At the r2SCAN level, AlGa2Ru4Cr (I4/mmm) shows a total magnetic moment per atom of 0.1 μ_B/atom.

At the r2SCAN+rVV10 level, ZrTa2O7 (R-3m) shows a total magnetic moment per atom of 0.0 μ_B/atom.